Within HSE06, a (11-20)-oriented surface of ordered Zr0.5Ti0.5NbN2 [P3m1] (slab thickness = 7.5 Å) is found to have a WF of 3.74 eV.
Within r2SCAN, the (110) surface of MgAu2Bi [P4/mmm] (9.7 Å film) is found to have a WF of 4.07 eV.
The (110) surface of TiV2Ru [F-43m] (8.5 Å film) was studied in HSE06, where its WF equals 4.57 eV.
Within r2SCAN, a (110)-oriented surface of AuRuTa [I4mm] (slab thickness = 7.0 Å) is found to have a WF of 4.87 eV.
A (11-20)-oriented surface of AgAuCoSn2 [P3m1] (slab thickness = 6.5 Å) was studied in r2SCAN (remark: doubtful: the cells may differ in a second way, such as a distortion that only some of them made, so their differences needn't come from the stated change), where its WF equals 4.49 eV.
Within PBEsol, the (11-20) surface of Ta3VN4 [P-6m2] (5.8 Å film) (remark: doubtful) is found to have a WF of 4.33 eV.
Within r2SCAN, a (100)-oriented surface of Cu5Ru [C2/m] (slab thickness = 11.5 Å) is found to have a WF of 4.77 eV.
A (100)-oriented surface of ScSiZr [P4/nmm] (slab thickness = 16.0 Å) was studied in HSE06, where its WF equals 3.40 eV.